Computed values

When an isolated Na adatom on single-layer WS2 is calculated with rev-vdW-DF2 (remark: the same calculation in r2SCAN+rVV10 missed its lab check on metal adatoms), the adsorption energy referenced to the isolated gas-phase atom (negative if bound) is -0.869 eV.
We ran r2SCAN+rVV10 on the band of the wag of H bonded to B and Ge (mixed with the rock of BH2 bonded to two Ge; twist of BH2 bonded to two Ge; one mode per cell) at the reacting site after the step B2H6(g) → BH3* + BH3(g) (at the two atoms of one dimer (bare Ge and bare Ge)) on otherwise H-covered Ge(001)-2×1 (2.6 nm² cell) (remark: the product may have lower forms) and found that its harmonic vibrational wavenumber ν̃ is 400 cm⁻¹ and its vibrational wavenumber in the harmonic approximation with hydrogen exchanged for deuterium is 296 cm⁻¹.
We ran r2SCAN+rVV10 on layered hexagonal GaN co-doped with 25 cat% Ca and 12.5 cat% Nb, held flat (fully relaxed, single Ga30Ca12Nb6N48 SQS) and found that its average QTAIM atomic charge of Ga is 1.63 e, its average QTAIM atomic charge of Nb is 2.35 e, its average QTAIM atomic charge of Ca is 1.43 e and its average QTAIM atomic charge of N is -1.67 e.
When the reconstructed C54 TiSi2(001) slab with 3.8 F per nm² adsorbed (in-plane supercell area: 1.57 nm2) is calculated with r2SCAN+rVV10 (remark: a rebuilt layer, which a real surface needn't reach; from a provisional projection), the average F–Ti ICOHP of added F bonded to 1 Ti is -6.00 eV and the ICOBI-derived mean bond order of F–Ti bonds formed by added F having 1 Ti in the first coordination shell is 0.84.
When a molybdenum interstitial in sapphire (Al2O3) (charge state +1, total spin 1/2, approximate point group Ci (-1)) is calculated with HSE, the total spin population on the Al atoms is 0.03 electrons, the total spin population on the Mo atoms is 0.76 electrons and the total spin population on the O atoms is 0.21 electrons.
We ran RPBE on the fcc Cu Σ7(111) twist GB with a solute Mg atom (one segregated atom for every 1.16 nm² of boundary) (remark: only its sign in r2SCAN was checked against measurements) and found that its change in ideal work of separation per segregant atom, Rice-Wang thermodynamic model, segregant at its most favourable site on either fracture surface (negative if embrittling) is -0.19 eV.
We ran r2SCAN+rVV10 on erbium replacing zinc in sphalerite ZnTe and found that its QTAIM charge of the Er atom with the defect in the +1 charge state is 1.74 e and its QTAIM charge of the Er atom with the defect in the -1 charge state is 1.66 e.
When C on N's site next to Sc on Al's site in wurtzite AlN (space group P63mc) (in its lowest form at each charge) is calculated with DD-r2SCAN (remark: the pair may not be bound; not checked against measurements), the (−1/0) defect level above the top of the valence band is 2.76 eV, the pressure dependence of the (0/-1) level above E_V, d(E_T − E_V)/dP is 5 meV/GPa and the pressure coefficient of E_C − ε(0/-1) is 39 meV/GPa.
When perovskite-phase BaTiO3 with Bi occupying 2 of the Ba sites and Sc occupying 2 of the Ti sites in 8 formula units (one quasirandom supercell, relaxed to zero stress, Cm, pseudocubic axes chosen so that a ≤ b ≤ c) is calculated with r2SCAN+rVV10 (remark: not checked against measurements; the cell is polar, so this may be a frozen ferroelectric's response; includes local shifts around the defects), the ionic polarization calculated from formal charges is 41.4 μC cm⁻².
When the indium–vacancy pair moving on the scandium sublattice in cubic Sc2O3 (path: the lowest for long-range travel, charge -3) is calculated with r²SCAN (remark: a rival form or path lies close; not checked against measurements), the lowest eigenvalue of the saddle-point elastic dipole tensor relative to the orientation-averaged ground state (positive for lattice expansion) is -8.4 eV, the middle eigenvalue of ΔP = P_saddle − ⟨P_ground state⟩, with ⟨ ⟩ the average over orientations (positive for lattice expansion) is 1.7 eV and the largest principal value of the saddle-point elastic dipole tensor relative to the orientationally averaged ground-state dipole tensor (positive for lattice expansion) is 5.6 eV.
When an O atom (bonded to 2 Ga; to 3 Ga without the defect; 1.53 Å from the defect) at interstitial H (charge +1; as a hydroxyl; nearest metals Ga at 2.3 Å, Ga at 2.5 Å, Ga at 2.5 Å, Ga at 2.9 Å and Zn at 3.0 Å) in amorphous mixed oxide of indium, gallium and zinc in the atomic proportions 2:3:1 is calculated with r²SCAN (remark: such values missed their lab check; a learned potential made the glass; includes a lasting rearrangement of the glass), the ¹⁷O C_Q is -4.46 MHz and the EFG tensor asymmetry is 0.86.
We ran HSE06 band edges on the r2SCAN+rVV10 line-up on (001)-oriented polar orthorhombic HfO2 (space group Pca2_1) between short-circuited (110)-oriented tungsten electrodes (8 cation planes thick, bcc W strained to fit the film, abrupt single-domain model, polarization counted from cubic fluorite, with 1/2 N added for each outermost cation at its top interface, polarized toward the top interface) (remark: this method missed its lab check) and found that its φ_Bn at the interface where P points from the electrode into the film is 2.22 eV, its n-type SBH (polarization into the interface) is 2.40 eV, its Φ_p (P pointing away from the interface) is 3.93 eV and its hole barrier Φ_h at the interface with positive bound polarization charge is 3.75 eV.